We ran r²SCAN+rVV10 on the cubic Ag(100)/orthorhombic CrSBr(001) interface and found that its shortest film–substrate distance is 2.85 angstrom and its interface dipole is -1.19 eV.
When the cubic HoRh(110)/orthorhombic BaTiO$_{3}$(010) interface is calculated with r²SCAN+rVV10, the shortest film–substrate distance is 2.20 angstrom and the interface dipole is 0.20 eV.
When the orthorhombic LaRh(001)/monoclinic Cu$_{2}$GeSe$_{3}$(010) interface is calculated with r²SCAN+rVV10, the shortest film–substrate distance is 2.41 angstrom and the interface dipole is -1.54 eV.
When the tetragonal YB$_{4}$(001)/tetragonal Ca$_{4}$Sb$_{2}$O(001) interface is calculated with r²SCAN+rVV10, the shortest film–substrate distance is 2.33 angstrom and the interface dipole is -0.99 eV.
When the cubic ScSe(100)/tetragonal Cu$_{2}$CdGeSe$_{4}$(001) interface is calculated with r²SCAN+rVV10, the shortest film–substrate distance is 2.52 angstrom and the interface dipole is -1.62 eV.
When I4/mmm MoSi2(001) on Pnma SrCO3(101) is calculated with r²SCAN+rVV10, the shortest film–substrate distance is 1.81 angstrom and the interface dipole is 1.55 eV.
When the W(110) (Im-3m)/cubic La$_{2}$Hf$_{2}$O$_{7}$(110) interface is calculated with r²SCAN+rVV10, the shortest film–substrate distance is 1.88 angstrom and the interface dipole is 2.03 eV.
We ran r²SCAN+rVV10 on P63/mmc C(0001) on Fm-3m RbH(100) and found that its shortest film–substrate distance is 3.53 angstrom and its interface dipole is 0.90 eV.
We ran r²SCAN+rVV10 on Fd-3m C(110) on Fddd Ag2SeO4(011) and found that its shortest film–substrate distance is 1.44 angstrom.
We ran r²SCAN+rVV10 on P6/mmm AlB2(0001) on P-4m2 Si3Ge(112) [diamond structure (110)] and found that its shortest film–substrate distance is 2.03 angstrom and its interface dipole is 1.23 eV.
When the trigonal Sb$_{2}$Te(0001)/hexagonal CdS(11-20) interface is calculated with r²SCAN+rVV10, the shortest film–substrate distance is 3.09 angstrom and the interface dipole is -0.57 eV.
We ran r²SCAN+rVV10 on the cubic CoSi(110)/monoclinic InTaO$_{4}$(110) interface and found that its shortest film–substrate distance is 1.63 angstrom and its interface dipole is 1.02 eV.
We ran r²SCAN+rVV10 on the tetragonal BaNb$_{7}$O$_{9}$(001)/tetragonal NbBO$_{4}$(110) interface and found that its shortest film–substrate distance is 2.03 angstrom and its interface dipole is -2.55 eV.
When the monoclinic CuAl(11-2)/rhombohedral KSmS$_{2}$(10-14) interface is calculated with r²SCAN+rVV10, the shortest film–substrate distance is 2.30 angstrom and the interface dipole is 1.26 eV.
We ran r²SCAN+rVV10 on the tetragonal In(101)/orthorhombic GeSe(100) interface and found that its shortest film–substrate distance is 3.07 angstrom and its interface dipole is -0.20 eV.
When the hexagonal ZrB$_{2}$(11-20)/tetragonal Ag$_{2}$BaGeS$_{4}$(100) interface is calculated with r²SCAN+rVV10, the shortest film–substrate distance is 1.87 angstrom and the interface dipole is -0.89 eV.